Calculated properties

monoclinic C₂H₇NS in Cc, under 1.5 GPa pressure by LDA -> computed energy band gap 3.51 eV
monoclinic Al₅Ga₃Sb₄As₄ in Cm by r2SCAN -> computed energy band gap 0.40 eV
monoclinic Cu₂Mn₂TeO₆ in C2/m by SOGGA (remark: not the ground state) -> total magnetic moment per atom 0.73 Bohr magnetons per atom
monoclinic Ca₂WSeO₈ in P2/c, under uniaxial strain of +2.25% in the [100] direction, other dimensions fixed by N12-SX -> computed energy band gap 5.95 eV
monoclinic Cu₄CdSi₂S₇ in C2 by LDA (remark: doubtful: it includes the strain energy of another functional's geometry) -> enthalpy of formation -0.58 eV per atom
tetragonal Fe₄MnCoPt₄Ni₂ in P4mm by HSE06 (remark: doubtful: the cell isn't fully relaxed) -> density of states within about 0.4 eV of the Fermi energy 0.381 states/eV per atom, spin polarisation of the electronic states near the Fermi level -46.30 %, largest on-site spin moment 4.259 Bohr magnetons
rhombohedral Ir₄Fe intermetallic in R3̄m by N12 -> density of states within about 0.2 eV of the Fermi energy 1.078 states/eV per atom, spin polarisation of the electronic states near the Fermi level -3.96 %, largest on-site spin moment 2.252 Bohr magnetons
triclinic C₁₆H₁₀HgN₄O₂ in P1̄, under 4 GPa pressure by r2SCAN+D3(BJ) -> maximum first-shell Hg–neighbour separation r_max 2.036 Å, ΔV/V_0 -14.06 %